ZrO2 (polar orthorhombic Pca2₁) doped with Cd on 6.25% of the cation sublattice and charge-balanced by vacancies on 3.12% of O sites, unstressed, one Zr30Cd2O62 SQS, uniform polarization inversion, polar → tetragonal → reversed polar by LDA (remark: the same calculation in r2SCAN+rVV10 missed its lab check; real films switch at far lower fields) -> intrinsic Ec from the steepest slope of the path (forward) 6.8 MV/cm, homogeneous-switching coercive field from the path's steepest slope, backward 5.6 MV/cm
polar orthorhombic (Pca21) HfO2 with Al on 6.25% of the cation sites and Ta on 6.25% of the cation sites, stress-free, one quasi-random Hf28Al2Ta2O64 cell, uniform polarization reversal through the tetragonal structure by r2SCAN (remark: the same calculation in r2SCAN+rVV10 missed its lab check; the tetragonal structure is distorted; real films switch at far lower fields) -> intrinsic Ec from the steepest slope of the path (forward) 10.0 MV/cm, homogeneous-switching coercive field from the path's steepest slope, backward 12.2 MV/cm
La,F-codoped polar orthorhombic Hf0.5Zr0.5O2 (Pca2₁) with La on 12.5% of cation sites and F on 6.25% of anion sites, unstressed, one Hf14Zr14La4O60F4 SQS, uniform polarization inversion, polar → tetragonal → reversed polar by r2SCAN+rVV10 (remark: this method missed its lab check; the tetragonal structure is distorted; real films switch at far lower fields) -> intrinsic Ec from the steepest slope of the path (forward) 12.0 MV/cm, homogeneous-switching coercive field from the path's steepest slope, backward 6.0 MV/cm
polar orthorhombic (Pca21) ZrO2 with Ti on 6.25% of the cation sites, biaxially strained (+2%) (111) film, single Zr30Ti2O64 SQS, coherent polarization reversal through the tetragonal structure by r2SCAN+rVV10 (remark: this method missed its lab check; real films switch at far lower fields) -> intrinsic Ec from the steepest slope of the path (forward) 8.1 MV/cm, homogeneous-switching coercive field from the path's steepest slope, backward 8.1 MV/cm
polar orthorhombic (Pca21) HfO2 with V on 12.5% of the cation sites and compensating vacancies on 3.12% of the cation sites, stress-free, one quasi-random Hf27V4O64 cell, uniform polarization reversal with oxygen crossing the cation planes, through Pbcm by LDA (remark: the same calculation in r2SCAN+rVV10 missed its lab check; real films switch at far lower fields) -> intrinsic Ec from the steepest slope of the path (forward) 17.4 MV/cm, homogeneous-switching coercive field from the path's steepest slope, backward 25.2 MV/cm
HfO2 (polar orthorhombic Pca2₁) doped with Sr on 3.12% of the cation sublattice and charge-balanced by vacancies on 1.56% of O sites, (111)-oriented film at +3% epitaxial strain, biaxial, one Hf31SrO63 special quasirandom structure, uniform switching through the Pbcm phase, oxygen ions passing through the cation planes by PBEsol (remark: the same calculation in r2SCAN+rVV10 missed its lab check; real films switch at far lower fields) -> intrinsic Ec from the steepest slope of the path (forward) 19.4 MV/cm, homogeneous-switching coercive field from the path's steepest slope, backward 17.6 MV/cm
wurtzite AlN with Mg on 4.17% of the cation sites and Zr on 4.17% of the cation sites, stress-free, one quasi-random Al44Mg2Zr2N48 cell, uniform polarization reversal through the layered hexagonal structure by LDA (remark: the same calculation in r2SCAN+rVV10 missed its lab check; real films switch at far lower fields) -> intrinsic Ec from the steepest slope of the path (forward) 22.9 MV/cm, homogeneous-switching coercive field from the path's steepest slope, backward 22.8 MV/cm
Hf0.5Zr0.5O2 (polar orthorhombic Pca2₁) doped with La on 6.25% of the cation sublattice and charge-balanced by vacancies on 1.56% of O sites, all stresses relaxed to zero, one SQS model Hf15Zr15La2O63, homogeneous (not domain-wall) switching with polar and spacer layers swapped by PBEsol (remark: the same calculation in r2SCAN+rVV10 missed its lab check; real films switch at far lower fields) -> intrinsic Ec from the steepest slope of the path (forward) 10.3 MV/cm, homogeneous-switching coercive field from the path's steepest slope, backward 4.7 MV/cm
Hf0.5Zr0.5O2 (polar orthorhombic Pca2₁) doped with Ga on 6.25% of the cation sublattice and charge-balanced by vacancies on 1.56% of O sites, unstressed, one Hf15Zr15Ga2O63 SQS, uniform polarization inversion, polar → tetragonal → reversed polar by LDA (remark: the same calculation in r2SCAN+rVV10 missed its lab check; the tetragonal structure is distorted; real films switch at far lower fields) -> intrinsic Ec from the steepest slope of the path (forward) 7.8 MV/cm, homogeneous-switching coercive field from the path's steepest slope, backward 5.3 MV/cm
Hf0.5Zr0.5O2 (polar orthorhombic Pca2₁) doped with Er on 12.5% of the cation sublattice and charge-balanced by vacancies on 3.12% of O sites, σ = 0, Hf14Zr14Er4O62 SQS (one configuration), homogeneous P reversal through Pbcm, O anions traversing the metal planes by PBEsol (remark: the same calculation in r2SCAN+rVV10 missed its lab check; real films switch at far lower fields) -> intrinsic Ec from the steepest slope of the path (forward) 23.0 MV/cm, homogeneous-switching coercive field from the path's steepest slope, backward 29.0 MV/cm
wurtzite GaN alloyed with Mg and Hf at 12.5% and 12.5% of the cation sites, respectively, stress-free, single Ga36Mg6Hf6N48 special quasirandom structure, collective polarization reversal through the hexagonal-BN-like intermediate by r2SCAN (remark: the same calculation in r2SCAN+rVV10 missed its lab check; real films switch at far lower fields) -> intrinsic Ec from the steepest slope of the path (forward) 25.1 MV/cm, homogeneous-switching coercive field from the path's steepest slope, backward 26.2 MV/cm
w-Al0.67Sc0.33N:Gd with Gd at 2.08% of cation sites, stress-free, single Al31Sc16GdN48 special quasirandom structure, collective polarization reversal through the hexagonal-BN-like intermediate by r2SCAN+rVV10 (remark: this method missed its lab check; real films switch at far lower fields) -> intrinsic Ec from the steepest slope of the path (forward) 12.8 MV/cm, homogeneous-switching coercive field from the path's steepest slope, backward 13.2 MV/cm
ZrO2 in the polar orthorhombic Pca2_1 phase, film orientation (001), biaxial strain +1%, switching mode uniform, path via tetragonal by PBEsol (remark: the same calculation in r2SCAN+rVV10 missed its lab check; real films switch at far lower fields) -> intrinsic Ec from the steepest slope of the path (forward) 10.5 MV/cm, homogeneous-switching coercive field from the path's steepest slope, backward 10.5 MV/cm
wurtzite GaN alloyed with Mg and Zr at 16.7% and 16.7% of the cation sites, respectively, stress-free, single Ga32Mg8Zr8N48 special quasirandom structure, collective polarization reversal through the hexagonal-BN-like intermediate by LDA (remark: the same calculation in r2SCAN+rVV10 missed its lab check; real films switch at far lower fields) -> intrinsic Ec from the steepest slope of the path (forward) 20.7 MV/cm, homogeneous-switching coercive field from the path's steepest slope, backward 21.4 MV/cm
Pca2₁ HfO2 with 6.25% Y on cation sites and compensating vacancies on 1.56% of O sites, dopants filling adjacent cation planes perpendicular to the b axis in turn, mechanically free Hf30Y2O63 cell, single-domain switching by way of Pbcm, oxygen traversing the cation layers by LDA (remark: the same calculation in r2SCAN+rVV10 missed its lab check; real films switch at far lower fields) -> intrinsic Ec from the steepest slope of the path (forward) 19.1 MV/cm, homogeneous-switching coercive field from the path's steepest slope, backward 19.0 MV/cm
wurtzite AlN alloyed with Mg and Si at 8.33% and 8.33% of the cation sites, respectively, stress-free, single Al40Mg4Si4N48 special quasirandom structure, collective polarization reversal through the hexagonal-BN-like intermediate by LDA (remark: the same calculation in r2SCAN+rVV10 missed its lab check; real films switch at far lower fields) -> intrinsic Ec from the steepest slope of the path (forward) 27.6 MV/cm, homogeneous-switching coercive field from the path's steepest slope, backward 27.7 MV/cm
Sc,F-codoped polar orthorhombic HfO2 (Pca2₁) with Sc on 12.5% of cation sites and F on 6.25% of anion sites, σ = 0, Hf28Sc4O60F4 SQS (one configuration), homogeneous P reversal through Pbcm, O anions traversing the metal planes by r2SCAN (remark: the same calculation in r2SCAN+rVV10 missed its lab check; real films switch at far lower fields) -> intrinsic Ec from the steepest slope of the path (forward) 16.9 MV/cm, homogeneous-switching coercive field from the path's steepest slope, backward 17.0 MV/cm
w-GaN:Sc with Sc at 25% of cation sites, (0001) epitaxial film, biaxial strain of +1%, alloy modelled by one Ga36Sc12N48 SQS, spatially uniform P reversal passing through hexagonal BN-like layers by r2SCAN (remark: the same calculation in r2SCAN+rVV10 missed its lab check; real films switch at far lower fields) -> intrinsic Ec from the steepest slope of the path (forward) 27.0 MV/cm, homogeneous-switching coercive field from the path's steepest slope, backward 27.1 MV/cm
w-AlN:Gd with Gd at 16.7% of cation sites, (0001) epitaxial film, biaxial strain of +3%, alloy modelled by one Al40Gd8N48 SQS, spatially uniform P reversal passing through hexagonal BN-like layers by r2SCAN (remark: the same calculation in r2SCAN+rVV10 missed its lab check; real films switch at far lower fields) -> intrinsic Ec from the steepest slope of the path (forward) 24.1 MV/cm, homogeneous-switching coercive field from the path's steepest slope, backward 23.9 MV/cm
polar orthorhombic (Pca21) HfO2 with Gd on 3.12% of the cation sites and Nb on 3.12% of the cation sites, stress-free, one quasi-random Hf30GdNbO64 cell, uniform polarization reversal with oxygen crossing the cation planes, through Pbcm by PBEsol (remark: the same calculation in r2SCAN+rVV10 missed its lab check; real films switch at far lower fields) -> intrinsic Ec from the steepest slope of the path (forward) 19.4 MV/cm, homogeneous-switching coercive field from the path's steepest slope, backward 20.3 MV/cm
HfO2 (polar orthorhombic Pca2₁) doped with Er on 12.5% of the cation sublattice and charge-balanced by vacancies on 3.12% of O sites, all stresses relaxed to zero, one SQS model Hf28Er4O62, homogeneous (not domain-wall) switching with polar and spacer layers swapped by PBEsol (remark: the same calculation in r2SCAN+rVV10 missed its lab check; real films switch at far lower fields) -> intrinsic Ec from the steepest slope of the path (forward) 8.8 MV/cm, homogeneous-switching coercive field from the path's steepest slope, backward 3.5 MV/cm
w-AlN:In with In at 8.33% of cation sites, (0001) epitaxial film, biaxial strain of +2%, alloy modelled by one Al44In4N48 SQS, spatially uniform P reversal passing through hexagonal BN-like layers by LDA (remark: the same calculation in r2SCAN+rVV10 missed its lab check; real films switch at far lower fields) -> intrinsic Ec from the steepest slope of the path (forward) 29.5 MV/cm, homogeneous-switching coercive field from the path's steepest slope, backward 29.4 MV/cm
HfO2 (polar orthorhombic Pca2₁) doped with Ni on 6.25% of the cation sublattice and charge-balanced by vacancies on 3.12% of O sites, all stresses relaxed to zero, one SQS model Hf30Ni2O62, homogeneous (not domain-wall) switching with polar and spacer layers swapped by r2SCAN+rVV10 (remark: this method missed its lab check; another path to the same state is lower; real films switch at far lower fields) -> intrinsic Ec from the steepest slope of the path (forward) 18.9 MV/cm, homogeneous-switching coercive field from the path's steepest slope, backward 16.9 MV/cm
polar orthorhombic (Pca21) ZrO2 with Mn on 6.25% of the cation sites and compensating vacancies on 3.12% of the O sites, stress-free, one quasi-random Zr30Mn2O62 cell, uniform polarization reversal through the tetragonal structure by r2SCAN (remark: the same calculation in r2SCAN+rVV10 missed its lab check; probably an upper bound; real films switch at far lower fields) -> intrinsic Ec from the steepest slope of the path (forward) 7.7 MV/cm, homogeneous-switching coercive field from the path's steepest slope, backward 4.3 MV/cm